First-principles data

Formula; Space group; Theory; Remark; Energy relative to the P21 structure [meV/atom]
YAgSSe; Cmm2, no. 35; HSE06; doubtful: it includes the strain energy of another functional's geometry; 0.62